* Ga-Zn-O in the amorphous phase (Ga:Zn at. ratio 1:1), 12 O atoms (those within 4 Å of the defect) at an O vacancy holding one H (charge +1; as H on metal; the missing O was bonded to 3 Ga; nearest metals Ga at 1.9 Å, Ga at 2.4 Å, Ga at 2.8 Å, Zn at 2.9 Å and Zn at 3.4 Å): r2SCAN (remark: not checked against measurements; a learned potential made the glass; without the cell's charged background, about 0.2 eV higher per unit of positive charge) mean initial-state O 1s binding-energy shift (relative to the same atoms without the defect) 0.02 eV
* In-Zn-O in the amorphous phase (In:Zn at. ratio 1:3), 10 O atoms (those within 4 Å of the defect) at an O vacancy (charge +2; the missing O was bonded to 1 In and 4 Zn; nearest metals Zn at 2.0 Å, Zn at 2.1 Å, Zn at 2.3 Å, In at 2.4 Å and Zn at 3.0 Å): r2SCAN (remark: not checked against measurements; a learned potential made the glass; includes a lasting rearrangement of the glass; without the cell's charged background, about 0.2 eV higher per unit of positive charge) mean initial-state O 1s binding-energy shift (relative to the same atoms without the defect) 0.07 eV
* amorphous oxide with a metal composition of In:Ga:Zn = 3:1:2, 12 non-hydroxyl O atoms (those within 4 Å of the defect) at interstitial H (charge +1; as a hydroxyl; nearest metals Ga at 2.3 Å, In at 2.7 Å, In at 2.7 Å, In at 2.9 Å and In at 2.9 Å): r2SCAN (remark: not checked against measurements; a learned potential made the glass; includes a lasting rearrangement of the glass; without the cell's charged background, about 0.2 eV higher per unit of positive charge) mean initial-state O 1s binding-energy shift (relative to the same atoms without the defect) 0.04 eV
* In-Zn-O in the amorphous phase (In:Zn at. ratio 5:1), 13 O atoms (those within 4 Å of the defect) at an O vacancy (charge 0; the missing O was bonded to 3 In; nearest metals In at 1.7 Å, In at 1.8 Å, In at 2.1 Å, In at 3.5 Å and In at 3.8 Å): r2SCAN (remark: not checked against measurements; a learned potential made the glass; it may ionize in a larger cell) mean initial-state O 1s binding-energy shift (relative to the same atoms without the defect) 0.02 eV
* In-Ga-O in the amorphous phase (In:Ga at. ratio 3:1), 12 O atoms (those within 4 Å of the defect) at an O vacancy (charge +2; the missing O was bonded to 2 In and 2 Ga; nearest metals Ga at 2.0 Å, Ga at 2.1 Å, In at 2.6 Å, In at 2.7 Å and In at 3.6 Å): r2SCAN (remark: not checked against measurements; a learned potential made the glass; without the cell's charged background, about 0.2 eV higher per unit of positive charge) mean initial-state O 1s binding-energy shift (relative to the same atoms without the defect) 0.14 eV
* amorphous oxide with a metal composition of In:Ga:Zn = 1:3:2, 12 O atoms (those within 4 Å of the defect) at an O vacancy holding one H (charge +1; as H on metal; the missing O was bonded to 2 In and 1 Ga; nearest metals In at 1.9 Å, In at 2.1 Å, Ga at 2.8 Å, Zn at 3.3 Å and Ga at 3.4 Å): r2SCAN (remark: not checked against measurements; a learned potential made the glass; without the cell's charged background, about 0.2 eV higher per unit of positive charge) mean initial-state O 1s binding-energy shift (relative to the same atoms without the defect) 0.13 eV
* Ga-Zn-O in the amorphous phase (Ga:Zn at. ratio 5:1), 12 O atoms (those within 4 Å of the defect) at interstitial H (charge -1; as H on metal; nearest metals Ga at 1.5 Å, Zn at 2.0 Å, Ga at 3.0 Å, Ga at 3.3 Å and Ga at 3.3 Å): r2SCAN (remark: not checked against measurements; a learned potential made the glass; usually not the lowest form at this charge; includes a lasting rearrangement of the glass; without the cell's charged background, about 0.2 eV higher per unit of positive charge) mean initial-state O 1s binding-energy shift (relative to the same atoms without the defect) -0.04 eV
* amorphous In-Ga oxide (In:Ga = 1:1), 12 O atoms (those within 4 Å of the defect) at an O vacancy holding one H (charge +1; as H on metal; the missing O was bonded to 3 Ga; nearest metals Ga at 1.7 Å, Ga at 2.0 Å, Ga at 2.3 Å, Ga at 3.3 Å and In at 3.5 Å): r2SCAN (remark: not checked against measurements; a learned potential made the glass; without the cell's charged background, about 0.2 eV higher per unit of positive charge) mean initial-state O 1s binding-energy shift (relative to the same atoms without the defect) 0.09 eV
* amorphous In2O3 (a-In2O3), 10 non-hydroxyl O atoms (those within 4 Å of the defect) at interstitial H (charge -1; as a hydroxyl; nearest metals In at 2.6 Å, In at 2.7 Å, In at 2.7 Å, In at 2.8 Å and In at 2.9 Å): r2SCAN (remark: not checked against measurements; a learned potential made the glass; it may ionize in a larger cell; metals trap two of the electrons, and in HSE06 such forms are almost never as stable as charge +1; includes a lasting rearrangement of the glass; without the cell's charged background, about 0.2 eV higher per unit of positive charge) mean initial-state O 1s binding-energy shift (relative to the same atoms without the defect) -0.15 eV
* In-Ga-O in the amorphous phase (In:Ga at. ratio 1:5), 13 O atoms (those within 4 Å of the defect) at interstitial H (charge -1; as H on metal; nearest metals Ga at 1.6 Å, Ga at 1.9 Å, Ga at 2.6 Å, Ga at 2.9 Å and Ga at 3.0 Å): r2SCAN (remark: not checked against measurements; a learned potential made the glass; usually not the lowest form at this charge; without the cell's charged background, about 0.2 eV higher per unit of positive charge) mean initial-state O 1s binding-energy shift (relative to the same atoms without the defect) -0.21 eV
* amorphous oxide with a metal composition of In:Ga:Zn = 3:2:1, 18 O atoms (those within 4 Å of the defect) at an O vacancy with one H 3.5 Å away (charge -1; as H on metal; the missing O was bonded to 1 Ga and 3 Zn; the metals nearest to the vacant site are Zn at 1.5 Å, Ga at 1.7 Å, Zn at 2.0 Å, In at 3.3 Å and Ga at 3.5 Å): r2SCAN (remark: not checked against measurements; a learned potential made the glass; metals trap two of the electrons, and in HSE06 such forms are almost never as stable as charge +1; without the cell's charged background, about 0.2 eV higher per unit of positive charge) mean initial-state O 1s binding-energy shift (relative to the same atoms without the defect) 0.01 eV
* amorphous In-Zn oxide (In:Zn = 1:2), 9 O atoms (those within 4 Å of the defect) at interstitial H (charge -1; as H on metal; nearest metals Zn at 1.6 Å, In at 2.2 Å, Zn at 2.4 Å, In at 3.1 Å and Zn at 3.1 Å): r2SCAN (remark: not checked against measurements; a learned potential made the glass; usually not the lowest form at this charge; without the cell's charged background, about 0.2 eV higher per unit of positive charge) mean initial-state O 1s binding-energy shift (relative to the same atoms without the defect) -0.02 eV